DFT results

We ran SevenNet-0 (machine-learned potential) on Rb2AgCl in Cmcm, no. 63 and found that its Voigt–Reuss–Hill shear modulus is 8.36 GPa, its Young's modulus (Voigt–Reuss–Hill average) is 19.71 GPa, its Hill-averaged Poisson ratio is 0.179, its polycrystalline longitudinal sound velocity is 2.665 km s⁻¹, its shear sound speed (polycrystalline) is 1.666 km s⁻¹ and its Debye temperature from elastic wave velocities is 155.6 K.
When Sr2Ag2PtO2Se2 in I4/mmm, no. 139 is calculated with MACE-MPA-0 (machine-learned potential) (remark: doubtful: it relaxed to a cell whose proportions differ from the given one's by over 8%), the Voigt–Reuss–Hill shear modulus is 18.69 GPa, the Young's modulus (Voigt–Reuss–Hill average) is 51.26 GPa, the elastic stiffness c11 is 111.3 GPa, the elastic stiffness c12 is 82.24 GPa, the elastic stiffness c13 is 56.01 GPa and the elastic stiffness c33 is 58.13 GPa.
We ran PET-OMat-S (machine-learned potential) on CaFe5 in P6/mmm, no. 191 and found that its Voigt–Reuss–Hill shear modulus is 53.63 GPa, its Young's modulus (Voigt–Reuss–Hill average) is 132.5 GPa, its elastic stiffness c11 is 136.4 GPa, its elastic stiffness c12 is 31.96 GPa, its elastic stiffness c13 is 62.50 GPa and its elastic stiffness c33 is 187.1 GPa.
We ran MACE-MPA-0 (machine-learned potential) on AgMn2GaTe4 in I-42m, no. 121 (remark: not the ground state) and found that its Voigt–Reuss–Hill shear modulus is 12.96 GPa, its Young's modulus (Voigt–Reuss–Hill average) is 34.95 GPa, its elastic stiffness c11 is 48.93 GPa, its elastic stiffness c12 is 33.19 GPa, its elastic stiffness c13 is 33.33 GPa and its elastic stiffness c33 is 48.26 GPa.
When LaFeIrSi2 in I-4m2, no. 119 is calculated with MACE-MPA-0 (machine-learned potential), the Voigt–Reuss–Hill shear modulus is 80.14 GPa, the Young's modulus (Voigt–Reuss–Hill average) is 200.1 GPa, the elastic stiffness c11 is 246.6 GPa, the elastic stiffness c12 is 80.17 GPa, the elastic stiffness c13 is 86.69 GPa and the elastic stiffness c33 is 198.6 GPa.
We ran MACE-MPA-0 (machine-learned potential) on LuScGa2O6 in P-3 and found that its Voigt–Reuss–Hill shear modulus is 80.54 GPa, its Young's modulus (Voigt–Reuss–Hill average) is 208.0 GPa, its elastic stiffness c11 is 240.1 GPa, its elastic stiffness c12 is 114.9 GPa, its elastic stiffness c13 is 126.0 GPa and its elastic stiffness c33 is 288.8 GPa.
We ran MACE-MPA-0 (machine-learned potential) on Sr3Ta2HfO9 in P-3m1, no. 164 and found that its Voigt–Reuss–Hill shear modulus is 72.07 GPa, its Young's modulus (Voigt–Reuss–Hill average) is 189.1 GPa, its elastic stiffness c11 is 256.2 GPa, its elastic stiffness c12 is 111.1 GPa, its elastic stiffness c13 is 132.9 GPa and its elastic stiffness c33 is 240.2 GPa.
When SrAu4Sn in F-43m, no. 216 is calculated with PET-OMAD-S (machine-learned potential), the Voigt–Reuss–Hill shear modulus is 22.84 GPa, the Young's modulus (Voigt–Reuss–Hill average) is 63.46 GPa, the elastic stiffness c11 is 117.3 GPa, the elastic stiffness c12 is 84.89 GPa, the elastic stiffness c44 is 28.73 GPa and the Hill-averaged Poisson ratio is 0.390.
We ran PET-OMat-S (machine-learned potential) on RbTaBr3 in P63/mmc, no. 194 and found that its Voigt–Reuss–Hill shear modulus is 7.31 GPa, its Young's modulus (Voigt–Reuss–Hill average) is 18.97 GPa, its elastic stiffness c11 is 19.60 GPa, its elastic stiffness c12 is 16.87 GPa, its elastic stiffness c13 is -3.67 GPa and its elastic stiffness c33 is 95.01 GPa.
We ran MACE-MPA-0 (machine-learned potential) on Y3N2 in R-3m, no. 166 (remark: doubtful: the cell is unstable against strain in DFT) and found that its Voigt–Reuss–Hill shear modulus is 37.97 GPa, its Young's modulus (Voigt–Reuss–Hill average) is 98.26 GPa, its elastic stiffness c11 is 196.3 GPa, its elastic stiffness c12 is 42.83 GPa, its elastic stiffness c13 is 22.12 GPa and its elastic stiffness c33 is 156.3 GPa.
When Ba3HfZr2P6 in C2/m is calculated with SevenNet-0 (machine-learned potential), the Voigt–Reuss–Hill shear modulus is 28.80 GPa, the Young's modulus (Voigt–Reuss–Hill average) is 76.05 GPa, the Hill-averaged Poisson ratio is 0.320, the polycrystalline longitudinal sound velocity is 4.595 km s⁻¹, the shear sound speed (polycrystalline) is 2.363 km s⁻¹ and the Debye temperature from elastic wave velocities is 266.9 K.
When Y2CuAgSe4 in C2/m, no. 12 (ordered, space group C2/m, 100% unlike pairs) is calculated with MACE-MPA-0 (machine-learned potential), the Voigt–Reuss–Hill shear modulus is 19.60 GPa, the Young's modulus (Voigt–Reuss–Hill average) is 51.41 GPa, the maximum phonon frequency at Γ (simulation cell) is 203.5 cm^-1, the relative energy E_rel (reference: Pm ordering) is 3.224 meV atom⁻¹, the Hill-averaged Poisson ratio is 0.312 and the polycrystalline longitudinal sound velocity is 3.614 km s⁻¹.
We ran PET-MAD-S 1.6 (machine-learned potential) on ordered RbZn0.5Hg0.5F3 in Fm-3m, no. 225 and found that its Voigt–Reuss–Hill shear modulus is 23.48 GPa, its Young's modulus (Voigt–Reuss–Hill average) is 63.23 GPa, its elastic stiffness c11 is 110.7 GPa, its elastic stiffness c12 is 47.66 GPa, its elastic stiffness c44 is 19.25 GPa and its Hill-averaged Poisson ratio is 0.346.
In experiments on Pd (Fm-3m), the shear modulus is 43.6 GPa (fcc), the Young's modulus is 123 GPa (fcc), the C11 is 234.1 GPa (0 K, adiabatic), the C12 is 177.1 GPa (single crystal, 293 K, ultrasonic), the C44 is 71.37 GPa (single crystal, 293 K, ultrasonic) and the Poisson's ratio is 0.39 (fcc). We ran MACE-MPA-0 (machine-learned potential) on Pd in Fm-3m and found that its Voigt–Reuss–Hill shear modulus is 46.28 GPa, its Young's modulus (Voigt–Reuss–Hill average) is 125.1 GPa, its elastic stiffness c11 is 170.7 GPa, its elastic stiffness c12 is 125.5 GPa, its elastic stiffness c44 is 74.47 GPa and its Hill-averaged Poisson ratio is 0.352.
When In2BiSe in R-3m, no. 166 (in the unit cell of In2BiTe) is calculated with MACE-MPA-0 (machine-learned potential), the Voigt–Reuss–Hill shear modulus is 8.25 GPa, the Young's modulus (Voigt–Reuss–Hill average) is 22.40 GPa, the elastic stiffness c11 is 34.90 GPa, the elastic stiffness c12 is 23.35 GPa, the elastic stiffness c13 is 21.37 GPa and the elastic stiffness c33 is 34.43 GPa.
When CaCoNiSi2 in I-4m2, no. 119 is calculated with PET-OMat-S (machine-learned potential), the Voigt–Reuss–Hill shear modulus is 58.86 GPa, the Young's modulus (Voigt–Reuss–Hill average) is 148.6 GPa, the elastic stiffness c11 is 174.1 GPa, the elastic stiffness c12 is 45.16 GPa, the elastic stiffness c13 is 82.58 GPa and the elastic stiffness c33 is 177.4 GPa.
When LaPb2BiO6 in R-3, no. 148 is calculated with PET-OMat-S (machine-learned potential), the Voigt–Reuss–Hill shear modulus is 34.19 GPa, the Young's modulus (Voigt–Reuss–Hill average) is 88.45 GPa, the elastic stiffness c11 is 124.8 GPa, the elastic stiffness c12 is 68.98 GPa, the elastic stiffness c13 is 41.15 GPa and the elastic stiffness c33 is 101.4 GPa.
We ran MACE-MPA-0 (machine-learned potential) on TiVNiSi3 in Amm2 and found that its Voigt–Reuss–Hill shear modulus is 62.63 GPa, its Young's modulus (Voigt–Reuss–Hill average) is 166.3 GPa, its Hill-averaged Poisson ratio is 0.328, its polycrystalline longitudinal sound velocity is 6.817 km s⁻¹, its shear sound speed (polycrystalline) is 3.450 km s⁻¹ and its Debye temperature from elastic wave velocities is 493.3 K.
We ran PET-MAD-S 1.6 (machine-learned potential) on YTaGe in I4/mmm, no. 139 and found that its Voigt–Reuss–Hill shear modulus is 48.94 GPa, its Young's modulus (Voigt–Reuss–Hill average) is 124.0 GPa, its elastic stiffness c11 is 131.3 GPa, its elastic stiffness c12 is 99.30 GPa, its elastic stiffness c13 is 48.21 GPa and its elastic stiffness c33 is 147.4 GPa.
When ordered Ge0.4Sn0.6S1.2Se0.8 in P3m1, no. 156 is calculated with PET-OMat-S+D3(BJ) (machine-learned potential), the Voigt–Reuss–Hill shear modulus is 18.38 GPa, the Young's modulus (Voigt–Reuss–Hill average) is 47.83 GPa, the elastic stiffness c11 is 114.1 GPa, the elastic stiffness c12 is 47.41 GPa, the elastic stiffness c13 is 20.68 GPa and the elastic stiffness c33 is 33.47 GPa.
We ran PET-OMat-S+D3(BJ) (machine-learned potential) on MgGa2SSe3 in P1 and found that its Voigt–Reuss–Hill shear modulus is 21.13 GPa, its Young's modulus (Voigt–Reuss–Hill average) is 53.69 GPa, its Hill-averaged Poisson ratio is 0.271, its polycrystalline longitudinal sound velocity is 3.970 km s⁻¹, its shear sound speed (polycrystalline) is 2.227 km s⁻¹ and its Debye temperature from elastic wave velocities is 255.5 K.
We ran PBEsol on AuCd2AlTe4 in I-42m, no. 121 (in the unit cell of AgCd2AlTe4) and found that its Voigt–Reuss–Hill shear modulus is 16.59 GPa, its Young's modulus (Voigt–Reuss–Hill average) is 44.47 GPa, its elastic stiffness c11 is 61.08 GPa, its elastic stiffness c12 is 39.07 GPa and its elastic stiffness c13 is 39.74 GPa.
When Li2CaNb2O7 in I4/mmm is calculated with SevenNet-0 (machine-learned potential), the Voigt–Reuss–Hill shear modulus is 61.78 GPa, the Young's modulus (Voigt–Reuss–Hill average) is 153.4 GPa, the elastic stiffness c11 is 288.3 GPa, the elastic stiffness c12 is 77.19 GPa, the elastic stiffness c13 is 58.94 GPa and the elastic stiffness c33 is 85.63 GPa.
We ran PET-OMAD-S (machine-learned potential) on ZrTa3C4 in C2/m, no. 12 and found that its Voigt–Reuss–Hill shear modulus is 156.3 GPa, its Young's modulus (Voigt–Reuss–Hill average) is 396.2 GPa, its Hill-averaged Poisson ratio is 0.267, its polycrystalline longitudinal sound velocity is 6.268 km s⁻¹, its shear sound speed (polycrystalline) is 3.533 km s⁻¹ and its Debye temperature from elastic wave velocities is 521.3 K.